DFT results

tetragonal Li3Fe13Co4 (space group I4/mcm, no. 140) was studied in DFT-r2SCAN, where its crystal density equals 6.32 g/cc, its E_compound − E_competing phases equals 328 meV/atom, its cohesive energy equals 3.99 eV per atom and its DOS at the Fermi level equals 0.50 per eV per atom. Within DFT-r2SCAN, hexagonal YMnCo4 (space group P63/mmc, no. 194) is found to have a highest magnetic moment on any atom of 3.27 μ_B, a saturation magnetization of 1.30 T, a Fermi-level spin polarization magnitude of 47 % and a lowest energy among non-FM spin configurations, referenced to FM of 163 meV per magnetic atom. Within DFT-r2SCAN, orthorhombic La2TiS5 (space group Pba2, no. 32) is found to have an atomic volume of 22.1 A^3/atom. triclinic C20Sb3O2F5 (space group P1, no. 1) was studied in r2SCAN+rVV10, where its formation energy equals -0.70 eV per atom. Within r2SCAN+U, Ca2MnSF4 (space group P63/mmc) is found to have a magnetic moment of 0.00 Bohr magnetons per atom. cubic FeCoRhAl (space group F-43m, no. 216) was studied in DFT-PBE, where its atomic volume equals 12.7 A^3/atom. Ti2Nb (space group I4/mmm) was studied in DFT-PBE, where its formation energy equals 0.06 eV per atom. Within G₀W₀@HSE06, NiMnF6 (space group R-3) (start: HSE06) is found to have a G0W0 quasiparticle band gap with an HSE06 starting point of 5.06 eV, a minimum spin-conserving direct band gap (HSE06+G0W0) of 5.74 eV, a CBM exchange splitting (G0W0, HSE06 starting point) of 0.64 eV and an exchange splitting of the valence band maximum from G0W0 on top of HSE06 of 0.70 eV.